According to r²SCAN, EuOs4Al2Si2 (I4/mmm) has a shear modulus of 90 GPa and a Young's modulus of 232 GPa.
At the r²SCAN level, LuNi3Zn2 (P6/mmm) shows a shear modulus of 72 GPa and a Young's modulus of 184 GPa.
According to r²SCAN, SrCu2 (P6/mmm) has a shear modulus of 24 GPa and a Young's modulus of 63 GPa.
At the r²SCAN+rVV10 level, KNaSi8 (P2/m) shows a shear modulus of 18.3 GPa and a Young's modulus of 46.4 GPa.
According to GGA-PBE, c-LiTiS2 has a shear modulus of 46 GPa and a Young's modulus of 110 GPa.
At the GGA-PBE level, Zr2GaB2 (P-6m2) shows a shear modulus of 102 GPa and a Young's modulus of 249 GPa.
At the r²SCAN level, Cr2Be3Ga (R-3m) shows a shear modulus of 123.9 GPa and a Young's modulus of 268 GPa.
According to r²SCAN, Au7B (R-3) (NM calculation) has a shear modulus of 17 GPa and a Young's modulus of 48 GPa.
At the r²SCAN+rVV10 level, HgAuI3 (I-42d) (NM calculation) shows a shear modulus of 5 GPa and a Young's modulus of 13 GPa.
At the r²SCAN+rVV10 level, TlMn3O6 (Cm) shows a shear modulus of 27 GPa and a Young's modulus of 72 GPa.
According to r²SCAN, Gd2LuH3S3 (P-6m2) has a shear modulus of 73 GPa and a Young's modulus of 174 GPa.
According to r²SCAN+U, CeCu3Ru4O12 (Im-3) has a shear modulus of 83 GPa and a Young's modulus of 222 GPa.